[r2SCAN meta-GGA] HfTiN2 in I41/amd, neutral Ti vacancy, 32-atom cell, from the pure elements: E_f = 2.21 eV